Ga3AlN3Sb (R3m, No. 160) was studied in PET-OMat-S (machine-learned potential), where its bulk modulus equals 108 GPa.

Within GGA-PBEsol, SrAu2Al3 (P6/mmm, No. 191) is found to have a bulk modulus of 89 GPa.